Simulation summary

DFT (r2SCAN) gives Au-for-Ru substitution in amorphous Ru46W28N26 (sample mean, one value per site) (remark: a learned potential made the glass) a Bader charge of Au of -0.53 e, a volume enclosed by the zero-flux surfaces around Au of 17.9 Å^3, a local moment on the Au atom of 0 μ_B and a nearest-neighbour distance from Au of 2.47 angstrom.

DFT (r2SCAN) gives Au migration by the vacancy mechanism in TaN (P-62m) (on Ta's site, paired with a vacancy of Ta) a Bader atomic charge of gold in the transition-state configuration of -0.32 e, a transition-state gold magnetic moment of 0 μ_B, a transition-state relaxation volume of 1.4 Å^3, a closest Au-N contact in the saddle-point configuration of 2.10 angstrom and a closest Au-Ta contact in the saddle-point configuration of 2.65 angstrom.